Simulation summary

CsRb7As2I2 (Pm) by DFT-PBEsol -> energy of mixing from Cs4AsI and Rb4AsI in the R-3m structure 4.667 meV/atom